Simulation summary

## Be + I system (two neutral atoms in free space), lowest state found, E(AB) − E(A) − E(B)
scalar-relativistic PBE0 results
remark: not checked against measurements
interaction energy ΔE_int at 0.45 Å: 650.7 eV
interaction energy ΔE_int at 0.5 Å: 494.6 eV
interaction energy ΔE_int at 0.6 Å: 292.7 eV
interaction energy ΔE_int at 0.7 Å: 178.6 eV
interaction energy ΔE_int at 0.8 Å: 113.5 eV
interaction energy ΔE_int at 0.9 Å: 75.00 eV

## Ni + Br system (two neutral atoms in free space), lowest state found, E(AB) − E(A) − E(B)
scalar-relativistic Hartree-Fock results
remark: not checked against measurements
interaction energy ΔE_int at 2 Å: -0.981 eV

## pair of neutral Ge atoms in vacuum, lowest state found, E(AB) − E(A) − E(B)
scalar-relativistic PBE0 results
remark: not checked against measurements
interaction energy ΔE_int at 0.25 Å: 10398.7 eV
interaction energy ΔE_int at 0.3 Å: 6846.5 eV
interaction energy ΔE_int at 0.35 Å: 4511.3 eV
interaction energy ΔE_int at 0.4 Å: 3098.7 eV
interaction energy ΔE_int at 0.45 Å: 2220.8 eV
interaction energy ΔE_int at 0.5 Å: 1620.9 eV

## Mg + S system (two neutral atoms in free space), lowest state found, E(AB) − E(A) − E(B)
scalar-relativistic ωB97M-V results
remark: not checked against measurements
interaction energy ΔE_int at 0.125 Å: 9830.4 eV
interaction energy ΔE_int at 0.15 Å: 7233.4 eV
interaction energy ΔE_int at 0.2 Å: 4238.1 eV
interaction energy ΔE_int at 0.25 Å: 2663.3 eV
interaction energy ΔE_int at 0.3 Å: 1779.5 eV
interaction energy ΔE_int at 0.35 Å: 1257.5 eV

## an isolated pair of neutral Sn and I atoms, lowest electronic state found, relative to the separate atoms
scalar-relativistic Hartree-Fock results
remark: not checked against measurements
interaction energy ΔE_int at 0.8 Å: 775.2 eV
interaction energy ΔE_int at 0.9 Å: 496.6 eV
interaction energy ΔE_int at 1 Å: 316.3 eV
interaction energy ΔE_int at 1.1 Å: 204.2 eV
interaction energy ΔE_int at 1.2 Å: 134.7 eV
interaction energy ΔE_int at 1.3 Å: 90.71 eV

## Tc + Pd system (two neutral atoms in free space), lowest state found, E(AB) − E(A) − E(B)
scalar-relativistic MP2 results
remark: not checked against measurements; less sure, as one determinant describes the pair poorly
interaction energy ΔE_int at 1.8 Å: 2.398 eV
interaction energy ΔE_int at 2 Å: -0.799 eV
interaction energy ΔE_int at 2.2 Å: -1.824 eV

## Fe + Cu system (two neutral atoms in free space), lowest state found, E(AB) − E(A) − E(B)
scalar-relativistic LDA results
remark: not checked against measurements
interaction energy ΔE_int at 0.6 Å: 612.0 eV
interaction energy ΔE_int at 0.7 Å: 343.9 eV
interaction energy ΔE_int at 0.8 Å: 203.8 eV
interaction energy ΔE_int at 0.9 Å: 122.9 eV
interaction energy ΔE_int at 1 Å: 73.59 eV
interaction energy ΔE_int at 1.1 Å: 43.97 eV

## Al + Pd system (two neutral atoms in free space), lowest state found, E(AB) − E(A) − E(B)
scalar-relativistic LDA results
remark: not checked against measurements
interaction energy ΔE_int at 0.2 Å: 10764.7 eV
interaction energy ΔE_int at 0.25 Å: 6597.2 eV
interaction energy ΔE_int at 0.3 Å: 4332.8 eV
interaction energy ΔE_int at 0.35 Å: 3014.7 eV
interaction energy ΔE_int at 0.4 Å: 2151.6 eV
interaction energy ΔE_int at 0.45 Å: 1542.9 eV

## Ga + Re system (two neutral atoms in free space), lowest state found, E(AB) − E(A) − E(B)
scalar-relativistic CCSD(T) results
remark: not checked against measurements; lacks spin-orbit coupling, which matters here
interaction energy ΔE_int at 1 Å: 174.9 eV
interaction energy ΔE_int at 1.1 Å: 110.7 eV
interaction energy ΔE_int at 1.2 Å: 71.11 eV
interaction energy ΔE_int at 1.3 Å: 46.19 eV
interaction energy ΔE_int at 1.5 Å: 19.00 eV
interaction energy ΔE_int at 1.6 Å: 11.74 eV

## K + Ga system (two neutral atoms in free space), lowest state found, E(AB) − E(A) − E(B)
scalar-relativistic r2SCAN results
remark: not checked against measurements
interaction energy ΔE_int at 1.8 Å: 4.908 eV
interaction energy ΔE_int at 2 Å: 2.359 eV
interaction energy ΔE_int at 2.2 Å: 0.974 eV
interaction energy ΔE_int at 2.4 Å: 0.233 eV
interaction energy ΔE_int at 2.6 Å: -0.130 eV
interaction energy ΔE_int at 2.8 Å: -0.432 eV

## Cl + Rh system (two neutral atoms in free space), lowest state found, E(AB) − E(A) − E(B)
scalar-relativistic r2SCAN results
remark: not checked against measurements
interaction energy ΔE_int at 0.25 Å: 8190.5 eV
interaction energy ΔE_int at 0.3 Å: 5430.5 eV
interaction energy ΔE_int at 0.35 Å: 3771.3 eV
interaction energy ΔE_int at 0.4 Å: 2626.3 eV
interaction energy ΔE_int at 0.45 Å: 1878.3 eV
interaction energy ΔE_int at 0.5 Å: 1380.9 eV

## Na + Bi system (two neutral atoms in free space), lowest state found, E(AB) − E(A) − E(B)
scalar-relativistic ωB97M-V results
remark: not checked against measurements; lacks spin-orbit coupling, which matters here
interaction energy ΔE_int at 1.5 Å: 16.50 eV
interaction energy ΔE_int at 1.6 Å: 11.64 eV
interaction energy ΔE_int at 1.8 Å: 5.819 eV
interaction energy ΔE_int at 2 Å: 2.642 eV
interaction energy ΔE_int at 2.2 Å: 0.670 eV
interaction energy ΔE_int at 2.4 Å: -0.425 eV

## O + Ni system (two neutral atoms in free space), lowest state found, E(AB) − E(A) − E(B)
scalar-relativistic PBE0 results
remark: not checked against measurements
interaction energy ΔE_int at 0.9 Å: 39.83 eV
interaction energy ΔE_int at 1 Å: 21.47 eV
interaction energy ΔE_int at 1.1 Å: 10.13 eV
interaction energy ΔE_int at 1.2 Å: 3.327 eV
interaction energy ΔE_int at 1.3 Å: -0.547 eV
interaction energy ΔE_int at 1.4 Å: -2.578 eV

## Na + Fe system (two neutral atoms in free space), lowest state found, E(AB) − E(A) − E(B)
scalar-relativistic MP2 results
remark: not checked against measurements
interaction energy ΔE_int at 1.6 Å: 4.006 eV
interaction energy ΔE_int at 1.8 Å: 1.644 eV
interaction energy ΔE_int at 2 Å: 0.453 eV
interaction energy ΔE_int at 2.2 Å: -0.146 eV
interaction energy ΔE_int at 2.4 Å: -0.398 eV

## He + Cu system (two neutral atoms in free space), lowest state found, E(AB) − E(A) − E(B)
scalar-relativistic ωB97M-V results
remark: not checked against measurements
interaction energy ΔE_int at 0.6 Å: 70.55 eV
interaction energy ΔE_int at 0.7 Å: 41.76 eV
interaction energy ΔE_int at 0.8 Å: 24.82 eV
interaction energy ΔE_int at 0.9 Å: 14.74 eV
interaction energy ΔE_int at 1 Å: 8.773 eV
interaction energy ΔE_int at 1.1 Å: 5.280 eV

## S + Lu system (two neutral atoms in free space), lowest state found, E(AB) − E(A) − E(B)
scalar-relativistic Hartree-Fock results
remark: not checked against measurements
interaction energy ΔE_int at 2 Å: -2.321 eV